{"formula": "rocksalt CaS", "sg": "Fm-3m", "case": "ion: Ca, by: vacancy, directions: 3", "xc": "r2SCAN (on a learned potential's structures, which DFT didn't relax again where its forces were small, with any size correction from that potential's own relaxations)", "migration barrier for Ca by vacancies in all three directions [eV]": 1.86}